LDA run on In3GaAsSb3 in No. 8 (remark: doubtful: it includes the strain energy of another functional's geometry) finished: ΔHf = -0.1 eV atom⁻¹
r2SCAN+D3(BJ)-ATM run on CrVO4-type PVO4 in No. 63 (remark: not the ground state) finished: ΔHf = -2.6 eV atom⁻¹
PET-OMAD-S (machine-learned potential) run on Ga2NP in R3m finished: ΔHf = -0.3 eV atom⁻¹
GGA-PBEsol run on ZrTiN2 in No. 187 finished: ΔHf = -1.8 eV atom⁻¹
GGA-PBEsol run on Li2CdZnF6 in No. 146 finished: ΔHf = -2.5 eV atom⁻¹
PBE+D3(BJ) run on SnZrS2Se2 in No. 10 finished: ΔHf = -0.9 eV atom⁻¹
GGA-PBE run on Mn3NiN in No. 115 (remark: doubtful) finished: ΔHf = -0.2 eV atom⁻¹
GGA-PBEsol run on GeScSbSe2Te2 in No. 119 (remark: doubtful: it includes the strain energy of another functional's geometry) finished: ΔHf = -0.5 eV atom⁻¹